{"formula": "isolated Rb⁰–Te⁰ atom pair", "case": "lowest state found, impact parameter b = 0, vs. E_cm", "xc": "scalar-relativistic Hartree-Fock", "remark": "not checked against measurements", "distance of closest approach at 1000 eV [angstrom]": 0.697, "distance of closest approach at 3000 eV [angstrom]": 0.4881}
{"formula": "monoclinic hafnium oxide", "sg": "P2_1/c", "case": "oxygen monovacancy (V_O), threefold O site, neutral, 1e20 defects/cm³, 300 K, relaxation-time approximation", "xc": "r2SCAN + T-matrix and Boltzmann transport", "remark": "this method missed its lab check; the host's anharmonic force constants fit less well than usual; a lower structure may have been missed; this charge state may not be the stable one", "phonon frequency at 50% thermal conductivity accumulation [THz]": 2.2, "mean free path below which phonons carry 50% of the heat [nm]": 37}
{"formula": "reaction C2H3Cl(g) + e⁻ → C2H3⁺(g) + Cl(g) + 2e⁻", "case": "parent molecule: chloroethylene", "xc": "PBE0-D3(BJ)//ωB97X-D3(BJ)", "E_th (thermochemical, 0 K) [eV]": 12.73}
{"formula": "HfSi", "sg": "Pnma", "case": "(210) surface, outer planes as cut: Hf2/Si2/Si2/Hf2 at depths of 0.0/0.2/1.9/2.0 Å, axes: 6.9 × 3.8 × 5.2 Å", "xc": "RPBE//rev-vdW-DF2", "remark": "not checked against measurements", "electron work function [eV]": 3.6}
{"formula": "Mg/Si co-substituted GaN in the layered hexagonal phase, kept flat, with cation-site fractions of 16.7% and 16.7%, respectively", "case": "relaxed lattice parameters and positions (zero stress), one Ga32Mg8Si8N48 SQS, no configurational averaging", "xc": "HSE06 on r2SCAN+rVV10 geometries", "remark": "not checked against measurements", "energy above the wurtzite phase [meV per formula unit]": 428.6}
{"formula": "adsorbate-free Ir (111) facet", "case": "O atom (bonded to 3 Ir of the surface) of reacted N2O (split into N2 (on Ir) and O (on Ir)), adsorbed at an areal density of 0.98/nm²", "xc": "r2SCAN+rVV10", "remark": "other products may be lower", "minimum adsorbate–substrate bond length d(O–Ir) [angstrom]": 2.03, "length of the longest bond from oxygen to surface iridium [angstrom]": 2.04, "z coordinate relative to the highest non-hydrogen atom of the slab without adsorbate [angstrom]": 1.3}
{"formula": "bare W(110)", "case": "reaction Ru(C6H6)(chd) → C12H13Ru* + H* (by C-H scission; Ru(C6H6)(chd) = (benzene)(1,3-cyclohexadiene)ruthenium), 1.13 nm² cell", "xc": "rev-vdW-DF2//r2SCAN+rVV10", "remark": "r2SCAN+rVV10 missed its lab check on barriers", "transition-state level, with the zero of energy at the separated reactants [eV]": -3.48}
{"formula": "beta-silicon carbide", "case": "carbon divacancy, 3C polytype, charge +1, spin 1/2, about Cs symmetry, nucleus: Si with 4 C at 1.88 to 1.89 Å, 3.05 Å from the atom with the most spin, mean of 2 alike", "xc": "PBEsol on HSE06 geometries", "integrated spin magnetization in the atom's Voronoi volume [electrons]": 0.013}
{"formula": "O vacancy near the amorphous HfO2/amorphous Al2O3 interface", "case": "1.7 Å deep in the a-HfO2 layer measured from interface 2, bonded to 1 Al and 2 Hf", "xc": "HSE", "remark": "one site in one model", "net spin moment of the cell at charge +2 [Bohr magnetons]": 0.00, "shortest Al-Hf distance across the vacancy in charge state +2 [angstrom]": 3.34}
{"formula": "low-density a-InGaZnO4 (ρ = 5.53 g/cm³)", "case": "Ga atom (bonded to 4 O; 2.26 Å from the defect) at interstitial H (charge -1; as a hydroxyl; nearest metals Ga at 2.3 Å, Zn at 2.4 Å, Zn at 2.7 Å, Ga at 2.8 Å and In at 2.9 Å)", "xc": "HSE06 on r2SCAN geometries", "remark": "such values missed their lab check; a learned potential made the glass; metals trap two of the electrons, and in HSE06 such forms are almost never as stable as charge +1", "⁷¹Ga quadrupole coupling C_Q (eQV_zz/h) [MHz]": 22.2}
{"formula": "N at the Cu(111)/TaN(0001) coincidence interface with Ta-terminated WC-type TaN", "case": "0.66 nm² of interface per solute atom, surface cell ratio 4:3, relative rotation 30°, residual TaN strain -0.6% / -0.6%", "xc": "r²SCAN", "remark": "not checked against measurements; an idealized interface, with no sites tried inside the TaN", "impurity segregation energy at the preferred site with respect to an interstitial position in bulk Cu (negative = exothermic) [eV]": -2.77}
{"formula": "Gd impurity replacing Zr at the 180° DW on (010) in the polar o-phase (Pca2_1) of ZrO2", "case": "tetragonal mode preserved across the wall, polar layers in registry, charge state -1, defect at (0, 0, 0) in the nonpolar parent cell, one defect per 54 Å² of wall, wall motion with O remaining inside its cation tetrahedron", "xc": "PBEsol on r2SCAN+rVV10 geometries", "remark": "not checked against measurements; the wall slides freely from some places; uncorrected for its images' field, which can attract the wall", "ΔE‡ of the domain-wall step through the defect, easier direction [eV]": 0.081, "ΔE‡ of the domain-wall step through the defect, harder direction [eV]": 0.203, "overall activation energy for the domain wall to cross the defect, easier direction [eV]": 0.286, "E_a for domain-wall motion past the defect (overall, hard direction) [eV]": 0.345}
{"formula": "an isolated pair of neutral Mg and Sc atoms", "case": "lowest electronic state found, relative to the separate atoms", "xc": "scalar-relativistic LDA", "remark": "not checked against measurements", "interaction energy at a separation of 0.15 Å [eV]": 9007.5, "interaction energy at a separation of 0.2 Å [eV]": 5167.9, "interaction energy at a separation of 0.25 Å [eV]": 3237.5, "interaction energy at a separation of 0.3 Å [eV]": 2189.4, "interaction energy at a separation of 0.35 Å [eV]": 1569.8, "interaction energy at a separation of 0.4 Å [eV]": 1125.6}
{"formula": "magnesium oxide", "sg": "Fm-3m", "case": "P atom occupying an O lattice site, charge +2, spin 1/2, about C2 symmetry, nucleus: O with 1 P at 1.74 Å and 4 Mg at 2.07 to 2.26 Å, 1.74 Å from the atom with the most spin", "xc": "PBEsol on HSE06 geometries", "remark": "this charge is never the stable one", "isotropic hyperfine interaction with the oxygen-17 nucleus [MHz]": -0.49, "oxygen-17 anisotropic hyperfine constant b, defined by A∥ = a + 2b [MHz]": -7.02, "¹⁷O quadrupolar coupling constant C_Q [MHz]": -8.23, "integrated spin magnetization in the atom's Voronoi volume [electrons]": 0.040}
{"formula": "thermal ALD of NiSi on Ni/Si-terminated NiSi(111) from NiCl2, then SiH2I2", "case": "doses: 10 Pa for 2 s then 100 Pa for 10 s, with 5 s purges", "xc": "a mean-field microkinetic model on r2SCAN+rVV10//rev-vdW-DF2 (worse than guessing on published processes)", "remark": "this model missed its lab check; growth from the precursor alone may be false; some by-products' volatility is assumed; self-limited growth, off the film's composition; the amount may depend on the film's assumed reach", "net Ni gain per ALD cycle at a substrate temperature of 300 °C [atoms/nm²]": 15, "net Si gain per ALD cycle at a substrate temperature of 300 °C [atoms/nm²]": 30, "net Ni gain per ALD cycle at a substrate temperature of 400 °C [atoms/nm²]": 16, "net Si gain per ALD cycle at a substrate temperature of 400 °C [atoms/nm²]": 32}
{"formula": "As vacancy close to the interface between Al2O3 and the cation-terminated (001) surface of In0.5Ga0.5As", "case": "7.9 Å into the In0.5Ga0.5As from interface 2, the lower cation-terminated (001) face of In0.5Ga0.5As against Al2O3, at a site bonded to 2 Ga + 2 In, Fermi level at the VBM of In0.5Ga0.5As, against grey As", "xc": "r²SCAN", "remark": "one site in one model; includes a wider rearrangement of the stack; not checked against measurements", "ΔE_f, charge state -2 [eV]": 4.13}
{"formula": "AlN(0001), with NH2 on three in four of the top Al atoms and NH3 on the rest, carrying the product of N-H* + Ru(EtCp)2 → N-Ru(EtCp)* + EtCpH", "case": "reaction Ru(EtCp)* + H2 → RuH* + EtCpH, in-plane cell area 1.00 nm²", "xc": "r2SCAN+rVV10", "remark": "the polar slab has an unscreened field; the precursor's own reaction is doubtful; the reference surface relaxed to a lower form", "d_TS(H–C) of the bond formed in the reaction [angstrom]": 1.92, "d_TS(Ru–H) of the bond formed in the reaction [angstrom]": 1.59, "transition-state distance of the cleaved H-H bond [angstrom]": 1.99, "smallest of the 5 scissile ruthenium–carbon bond distances at the transition state [angstrom]": 2.08, "longest of the 5 scissile Ru–C bond lengths in the TS geometry [angstrom]": 3.03, "lower limit of the transition-state imaginary frequency [1/cm]": 282}
{"formula": "*MoOBr3 → *MoOBr2 + *Br over Mo(111)", "xc": "rev-vdW-DF2", "remark": "this method puts whole depositions too far uphill", "reaction energy E_rxn, non-interacting separate adsorbates [eV]": -1.80}
{"formula": "gas-phase reaction SiH3(NSi2H6) → SiH2 + disilazane", "case": "NSi2H6: disilylamido", "xc": "r2SCAN-D4//PBE0-D3(BJ)", "remark": "not checked against measurements; the saddle lies below the separated products", "one-step activation enthalpy at 298 K [kJ/mol]": 277.8}
{"formula": "4-atom tantalum cluster on the (111) surface of aluminum", "case": "no chemical reaction with the support", "xc": "RPBE", "remark": "the same calculation in r2SCAN+rVV10 missed its lab check; rests on an intact structure that is metastable against reacting with the surface", "energy of the heaped or upright form less the flat-lying form [eV]": 0.74}
{"formula": "Σ75 (7-51)[11-2] symmetric tilt grain boundary in fcc Rh", "xc": "LAK + Landauer transport", "remark": "the same calculation in r2SCAN missed its lab check", "resistance–area product (RA) [fΩ m²]": 0.281, "R̄ [%]": 39.8, "conductance per area from the Landauer formula [×10¹⁵ S/m²]": 1.415}
{"formula": "Al occupying one N site in a stack of orthorhombic-phase Hf0.5Zr0.5O2 between (111)-oriented TiN electrodes", "case": "site in the electrode's interface layer (interface 1), CN(Ti) = 6, 6.3×10¹³ cm⁻²", "xc": "HSE", "remark": "one site in one model; the defect moves or rebonds away from this site; includes another atom's leaving its site; includes a false magnetism of the electrode", "Q_Bader(Al) [e]": 0.53}
{"formula": "AlH2Cl on the (111) surface of copper", "xc": "optB88-vdW//rev-vdW-DF2", "remark": "the same calculation in rev-vdW-DF2 missed its lab check on binding energies", "harmonic Gibbs free energy of adsorption at 10 Pa and 200 °C [eV]": -0.29, "harmonic Gibbs free energy of adsorption at 10 Pa and 300 °C [eV]": -0.04, "harmonic Gibbs free energy of adsorption at 10 Pa and 400 °C [eV]": 0.21}
{"formula": "quartz (silica)", "sg": "P3_221", "case": "complex of an Al atom occupying a Si lattice site and the F interstitial, charge -1, spin 1/2, about C1 symmetry, nucleus: Al with 4 O at 1.70 to 1.83 Å, part of the defect, 1.83 Å from the atom with the most spin", "xc": "r2SCAN on HSE06 geometries", "²⁷Al C_Q [MHz]": 11.1, "integrated spin magnetization in the atom's Voronoi volume [electrons]": -0.002}